Simulation summary

Compound  Symmetry  Case  Theory  Result
In₃BAl₂Sb₆  Pmm2  -  DFT (r2SCAN)  V/N 30.0 Å3/atom
L21 MnPd₂In  -  (001) plane strained biaxially by +0.75%  MACE-MPA-0 (machine-learned potential)  elastic strain energy -0.060 meV atom⁻¹; mean in-plane normal stress in the tension-positive convention -0.043 GPa